DFT results

[r2SCAN+rVV10] a single Cu adatom on Mo(110) with Ni in a quarter of its top layer (remark: the program warned about an electronic state; the added element's arrangement is assumed): distance to the nearest Mo atom (at the easiest hop's saddle) = 2.46 Å, height above the clean surface's outermost atom (at the easiest hop's saddle) = 2.00 Å, Bader charge (at the easiest hop's saddle) = -0.25 e, magnitude of its Hirshfeld spin moment (at the easiest hop's saddle) = 0.00 μB
[rev-vdW-DF2] a single Au adatom on bare β-Mo2N(001): distance to the nearest Mo atom (at its lowest site) = 2.83 Å, height above the clean surface's outermost atom (at its lowest site) = 1.62 Å, Bader charge (at its lowest site) = -0.55 e, magnitude of its Hirshfeld spin moment (at its lowest site) = 0.00 μB